First-principles data

Formula & System & Functional & Remark & Result \\
\hline
a-InGaZnO (In:Ga:Zn = 4:1:1) & O atom (bonded to 4 In at 2.11 to 2.21 Å), pristine structure from quench run 1 & HSE06 on r2SCAN geometries & such values missed their lab check; a learned potential made the glass & quadrupole coupling C_Q of ¹⁷O -1.61 MHz \\
a-InGaZnO (In:Ga:Zn = 3:1:2) & O atom (bonded to 3 In and 1 Zn at 1.97 to 2.23 Å), pristine structure from quench run 4 & LAK on r2SCAN geometries & such values missed their lab check; a learned potential made the glass & quadrupole coupling C_Q of ¹⁷O 1.32 MHz \\
reduced-density amorphous InGaZnO$_{4}$ (ρ = 4.75 g cm⁻³) & O atom (bonded to 1 In and 2 Ga; 2.96 Å from the defect) at an O vacancy holding one H (charge -1; as H on metal; the missing O was bonded to 1 In, 2 Ga and 1 Zn; nearest metals Ga at 1.9 Å, Ga at 2.2 Å, In at 2.3 Å, Ga at 2.9 Å and Zn at 3.0 Å) & HSE06 on r2SCAN geometries & such values missed their lab check; a learned potential made the glass; metals trap two of the electrons, and in HSE06 such forms are almost never as stable as charge +1 & quadrupole coupling C_Q of ¹⁷O 5.95 MHz \\
amorphous In-Zn oxide (In:Zn = 1:2) & O atom (bonded to 1 In and 3 Zn; 3.68 Å from the defect) at interstitial H (charge +1; as a hydroxyl; nearest metals Zn at 2.4 Å, Zn at 2.6 Å, Zn at 2.6 Å, In at 2.7 Å and Zn at 2.8 Å) & HSE06 on r2SCAN geometries & such values missed their lab check; a learned potential made the glass & quadrupole coupling C_Q of ¹⁷O 2.19 MHz \\
a-Ga-Zn-O (cation ratio Ga:Zn = 1:5) & O atom (bonded to 1 Ga and 2 Zn; 3.48 Å from the defect) at an O vacancy (charge +2; the missing O was bonded to 1 Ga and 2 Zn; nearest metals Zn at 2.0 Å, Ga at 2.0 Å, Zn at 2.5 Å, Zn at 3.2 Å and Ga at 3.2 Å) & r2SCAN meta-GGA & such values missed their lab check; a learned potential made the glass; the sign means little, as η is near 1 & quadrupole coupling C_Q of ¹⁷O -4.24 MHz; field-gradient asymmetry η 0.93 \\
a-InGaZnO (In:Ga:Zn = 1:2:1) & O atom (bonded to 2 Ga and 1 Zn; to 3 Ga and 1 Zn without the defect; 2.66 Å from the defect) at an O vacancy holding two H (charge 0; as two H on metals; the missing O was bonded to 1 In, 2 Ga and 1 Zn; nearest metals Ga at 1.8 Å, Ga at 2.1 Å, In at 2.1 Å, Zn at 2.6 Å and Zn at 3.6 Å) & r2SCAN meta-GGA & such values missed their lab check; a learned potential made the glass & quadrupole coupling C_Q of ¹⁷O -4.67 MHz; field-gradient asymmetry η 0.78 \\
a-InGaZnO (In:Ga:Zn = 2:1:1) & O atom (bonded to 3 In and 1 Zn at 1.96 to 2.31 Å), pristine structure from quench run 6 & HSE06 on r2SCAN geometries & such values missed their lab check; a learned potential made the glass & quadrupole coupling C_Q of ¹⁷O 0.89 MHz \\
a-InGaZnO (In:Ga:Zn = 2:2:1) & O atom (bonded to 1 In and 2 Ga; 3.97 Å from the defect) at interstitial H (charge -1; as a hydroxyl; nearest metals Zn at 2.4 Å, Ga at 2.5 Å, In at 2.5 Å, In at 3.0 Å and Ga at 3.2 Å) & r2SCAN meta-GGA & such values missed their lab check; a learned potential made the glass; it may ionize in a larger cell; metals trap two of the electrons, and in HSE06 such forms are almost never as stable as charge +1 & quadrupole coupling C_Q of ¹⁷O 5.75 MHz; field-gradient asymmetry η 0.24 \\
a-In-Ga-O (cation ratio In:Ga = 1:1) & O atom (bonded to 2 In and 1 Ga; 2.60 Å from the defect) at interstitial H (charge -1; as H on metal; nearest metals Ga at 1.7 Å, In at 2.0 Å, Ga at 2.7 Å, In at 3.3 Å and In at 3.3 Å) & LAK on r2SCAN geometries & such values missed their lab check; a learned potential made the glass; usually not the lowest form at this charge & quadrupole coupling C_Q of ¹⁷O 4.38 MHz \\
a-InGaZnO (In:Ga:Zn = 2:1:2) & O atom (bonded to 2 In and 2 Zn; 2.89 Å from the defect) at an O vacancy holding two H (charge 0; as two H on metals; the missing O was bonded to 3 In and 1 Ga; nearest metals Ga at 1.9 Å, In at 2.3 Å, In at 2.6 Å, In at 2.6 Å and Ga at 3.3 Å) & HSE06 on r2SCAN geometries & such values missed their lab check; a learned potential made the glass & quadrupole coupling C_Q of ¹⁷O 1.34 MHz \\
amorphous In2O3 & O atom (bonded to 3 In; 3.09 Å from the defect) at an O vacancy holding one H (charge +1; as H on metal; the missing O was bonded to 4 In; nearest metals In at 2.0 Å, In at 2.5 Å, In at 2.6 Å, In at 3.0 Å and In at 3.7 Å) & HSE06 on r2SCAN geometries & such values missed their lab check; a learned potential made the glass & quadrupole coupling C_Q of ¹⁷O 4.97 MHz \\
a-InGaZnO (In:Ga:Zn = 4:2:3) & O atom (of a hydroxyl; neighbours Zn at 2.02 Å (which has 4 O), Zn at 2.05 Å (4 O), In at 2.30 Å (6 O); H at 0.993 Å; 0.99 Å from the defect) at interstitial H (charge +1; as a hydroxyl; nearest metals Zn at 2.3 Å, Zn at 2.4 Å, In at 2.7 Å, In at 2.8 Å and Ga at 2.9 Å) & r2SCAN meta-GGA & such values missed their lab check; a learned potential made the glass; the structure isn't a minimum in HSE06; includes a lasting rearrangement of the glass & quadrupole coupling C_Q of ¹⁷O -3.79 MHz; field-gradient asymmetry η 0.58 \\
a-In-Ga-O (cation ratio In:Ga = 3:1) & O atom (bonded to 2 In and 1 Ga at 1.87 to 2.17 Å), pristine structure from quench run 3 & r2SCAN with semicore states & such values missed their lab check; a learned potential made the glass & quadrupole coupling C_Q of ¹⁷O 5.54 MHz \\
amorphous Ga-Zn oxide (Ga:Zn = 1:2) & O atom (bonded to 2 Ga and 1 Zn; 3.45 Å from the defect) at an O vacancy (charge 0; the missing O was bonded to 1 Ga and 2 Zn; nearest metals Ga at 1.5 Å, Zn at 1.6 Å, Zn at 2.0 Å, Ga at 3.1 Å and Zn at 3.6 Å) & r2SCAN meta-GGA & such values missed their lab check; a learned potential made the glass; the sign means little, as η is near 1 & quadrupole coupling C_Q of ¹⁷O 4.49 MHz; field-gradient asymmetry η 0.93 \\
a-InGaZnO (In:Ga:Zn = 1:1:4) & O atom (bonded to 4 Zn; 3.90 Å from the defect) at interstitial H (charge -1; as H on metal; nearest metals Zn at 1.7 Å, Zn at 1.7 Å, In at 2.8 Å, Ga at 3.0 Å and Zn at 3.4 Å) & r2SCAN meta-GGA & such values missed their lab check; a learned potential made the glass; usually not the lowest form at this charge; the sign means little, as η is near 1 & quadrupole coupling C_Q of ¹⁷O 3.45 MHz; field-gradient asymmetry η 0.93 \\
a-InGaZnO (In:Ga:Zn = 1:3:2) & O atom (bonded to 3 Ga; 1.94 Å from the defect) at interstitial H (charge -1; as a hydroxyl; nearest metals Ga at 2.3 Å, Zn at 2.5 Å, Ga at 2.8 Å, Zn at 2.8 Å and Ga at 2.9 Å) & r2SCAN meta-GGA & such values missed their lab check; a learned potential made the glass; metals trap two of the electrons, and in HSE06 such forms are almost never as stable as charge +1; the sign means little, as η is near 1 & quadrupole coupling C_Q of ¹⁷O 4.14 MHz; field-gradient asymmetry η 0.91 \\